Computed values

compound, case, functional, Y-N distance [Å], Y-O distance (center to ligand) [Å], N-Y-O angle [degrees], O-Y-O angle [degrees]
gaseous Y(NH2)(OiPr)2⁺, "doublet, cation of: amidodiisopropoxoyttrium", ωB97X-D3(BJ), 2.466, 1.959, 101, 116